Simulation summary

| Compound | Symmetry | Theory | Result |
|---|---|---|---|
| YZr3Fe8 | R3m | r2SCAN meta-GGA | net magnetic moment μ 1.18 μB per atom |
| Y₅Mn₂C₇ | Cmmm | r2SCAN meta-GGA | DOS at the Fermi level 0.15 per eV per atom |
| Zr₃InN | C2/m | r2SCAN meta-GGA | imaginary part of the interband dielectric function at 3 eV 14; imaginary part of the interband dielectric function at 5 eV 8.1 |
| YCuSnTe₃ | Cmcm | r2SCAN+rVV10 | ΔEf -0.77 eV/atom |
| Y₂Ni₇Zn₃ | P2/m | r2SCAN meta-GGA | real dielectric function ε1(633 nm) -6.6; Im(ε) at 633 nm 20 |
| Na₆MnO₄ | P6₃mc | r2SCAN+U | effective mass of electrons in the (001) plane 0.30 m0; me*[001] 0.34 m0 |
| Ta₄CrMn | P4/mmm | r2SCAN meta-GGA | magnitude of the Mn quadrupole coupling constant 7.52 MHz; highest nuclear quadrupole resonance frequency of manganese 2.26 MHz |
| C₄H₁₂CoO₉ | Cc | r2SCAN+U+rVV10 | elastic shear modulus 13.5 GPa; Young's modulus 34.4 GPa; Poisson ratio (ν) 0.27; density ρ 2.02 g/cm^3; inverse volume compressibility 24.6 GPa; A^U 0.88 |